Calculated properties

Within r2SCAN+U, triclinic CaMn2Cm2Ti2O12 (P1) is found to have an electron density of states mass of 3.1 m_e, an effective density of conduction states at 300 K of 1.4e+20 per cm³, a distance to the next conduction band of its spin of 0.06 eV, a hole mass of 11 m_e, a hole density of states mass of 11 m_e and an effective density of valence states at 300 K of 9.1e+20 per cm³.